First-principles data

Compound  Space group  Functional  Remark  E_f [eV/atom]
Ti6InSn  Pmm2, #25  OFR2  doubtful: it includes the strain energy of another functional's geometry  -0.24
CaYSe2  Fd-3m  r²SCAN  -  -2.16
TaRuPd4  F-43m, #216  GGA-PBEsol  -  0.15
CaS2  C2/c, #15  RPA@r2SCAN  -  -1.64
V3Cr5  P4/mmm, #123  BEEF-vdW  -  -0.07
LaInH6  R-3m, #166  MACE-MPA-0 (machine-learned potential)  -  -0.08
LiS8  Cm, #8  rMS-RPBEl  doubtful: it includes the strain energy of another functional's geometry  0.09
In2Ga4P3Sb3  P3m1, #156  PET-OMAD-S (machine-learned potential)  -  -0.14